Q: What does TASK give for an O vacancy with added N near the interface of amorphous HfO2 on amorphous InGa3Zn2O8 (5.8 Å into the amorphous HfO2 from interface 1) (remark: one site in one model; includes a wider rearrangement of the stack; the same calculation in HSE06 missed its lab check)?
A: The (+5/+4) charge transition level above the VBM of amorphous InGa₃Zn₂O₈ is 1.39 eV.

Task: estimate the HISS result for defect complex of N_O and H near the interface of amorphous Al₂O₃ on amorphous InGa₃Zn₂O₈ (0.2 Å from interface 1 on the amorphous InGa₃Zn₂O₈ side) (remark: one site in one model; a metastable level in HSE06; the passivant doesn't stay bonded at the defect; includes a wider rearrangement of the stack; its depth differs with its charge; the same calculation in HSE06 missed its lab check).
Answer: (+2/+1) charge transition level above the VBM of amorphous InGa₃Zn₂O₈ 2.69 eV